Simulation summary

HSE06 run on an O vacancy near the interface of amorphous ZrO2 on amorphous Al2O3, 1.7 Å into the amorphous ZrO2 from interface 2, at a site bonded to 1 Al + 2 Zr (remark: one site in one model; the glass itself may hold the carrier; a nearby site is lower; a lower state of another sort isn't counted; includes a wider rearrangement of the stack; the carrier is trapped on other atoms nearby; not converged with the cell's size; a lower structure may be missing; this method missed its lab check) finished: optical (vertical) transition level ε_opt(+1→+2) with respect to the valence band maximum of amorphous ZrO2 = 2.95 eV, lattice relaxation energy following the vertical +1 → +2 transition = 1.15 eV, configuration coordinate displacement ΔQ for the +2/+1 transition = 3.4 amu^½ Å